Computed values

Crystal & Symmetry & Method & Result \\
\hline
Y(IO₃)₃ & No. 14 & r²SCAN & 4d-projected electron count per Y site in the occupied bands 1.1; mean energy of the filled yttrium 4d states measured from the valence band edge -3.25 eV; 5p-projected electron count per I site in the occupied bands 2.2; mean energy of the filled iodine 5p states measured from the valence band edge -4.89 eV; 2p-projected electron count per O site in the occupied bands 4.9; mean energy of the filled oxygen 2p states measured from the valence band edge -2.13 eV \\
Li₂NpZr₂S₆ & No. 12 & r²SCAN & volume per atom 20.8 Å3/atom \\
SrBi2Se4 & R-3m & GW (G₀W₀@r2SCAN) & computed bandgap energy 1.35 eV \\
SrLa₂Ni₄Ga₂ & No. 12 & r²SCAN & average Bader volume per Sr atom 19.4 Å^3; average Bader volume per La atom 23.7 Å^3; average Bader volume per Ni atom 18.0 Å^3; average Bader volume per Ga atom 19.8 Å^3 \\
Ta₂Ru₃Pt₂ & No. 12 & r²SCAN & volume per atom 15.1 Å3/atom \\
Zr₄Ag & No. 12 & r²SCAN & minimum zirconium–silver bond distance d_min 2.97 angstrom \\
Ra2Y(BO3)2Cl & P21/m & r²SCAN & computed minimum direct band gap 4.60 eV; computed E_gap with SO coupling 4.49 eV \\
InSn2Sb & I-42d & r2SCAN+rVV10 & reflectance (λ = 450 nm) 46 %; reflectance (λ = 550 nm) 46 %; reflectance (λ = 633 nm) 44 %; reflectance (λ = 650 nm) 43 % \\